AlSb, (110)-oriented film, approx. thickness 9 Å, As instead of the outermost Sb / r2SCAN / electron affinity χ: 4.2 eV
cubic ordered InAs<sub>0.25</sub>P<sub>0.75</sub> in No. 215 / PBEsol+D3 / calculated max. energy gap near E<sub>F</sub>: 0.275 eV / calculated ε(lowest unoccupied) − ε(highest occupied): 0.275 eV
hexagonal MoSiC<sub>2</sub> in No. 186 / PET-OMat-S (machine-learned potential) / formation enthalpy: 0.3 eV atom⁻¹
zinc-blende Si<sub>0.5</sub>Ge<sub>0.5</sub>, neutral fluorine interstitial defect, 32-atom simulation cell, Si-rich chemical potentials / LDA (remark: doubtful: it includes the strain energy of another functional's geometry) / formation energy E<sub>f</sub>: -1.9 eV
GaAlB2N4 in Cm / HSE06@PBE / calculated band gap: 5.4 eV
orthorhombic LaAu<sub>2</sub> in No. 74, neutral lanthanum vacancy, 24-atom simulation cell, La-rich chemical potentials / PET-OMat-S (machine-learned potential) / formation energy E<sub>f</sub>: 2.9 eV
orthorhombic Ta<sub>2</sub>VC<sub>3</sub> in No. 71, (100)-oriented surface, slab thickness = 9.2 Å / PBEsol / specific surface energy: 3.5 J/m2
trigonal Ni<sub>2</sub>In<sub>3</sub> in No. 164, (0001)-oriented surface, slab thickness = 16.1 Å / r2SCAN / mean density of states in a window of roughly ±0.2 eV centred on E<sub>F</sub>: 0.369 states/eV per atom